Computed values

compound	symmetry	system	theory	remark	A_iso(¹⁷⁷Hf) [MHz]	axial part (A∥ − A_iso)/2 of the ¹⁷⁷Hf hyperfine tensor [MHz]
monoclinic HfO₂	P2₁/c	complex formed by a S dopant on an O site and the Cu interstitial, charge +2, spin 1/2, on the O site with 3 Hf at a mean 2.08 Å, about C1 symmetry, nucleus: Hf with 7 O at 2.04 to 2.20 Å, 3.0 Å from the atom with the most spin	DFT-HSE06	hardly checked against measurements for such a metal; the isotropic part lacks core polarization	-3.46	0.28
HfZrO4	Pc	Y on Hf's site next to Y on Zr's site, polar orthorhombic phase, Hf and Zr in alternate (001) planes, charge -1, spin 1/2, about C1 symmetry, nucleus: Hf with 7 O at 2.06 to 2.22 Å, 2.12 Å from the atom with the most spin	r²SCAN on HSE06 geometries	this charge is never the stable one; the isotropic part lacks core polarization	-18.0	-0.56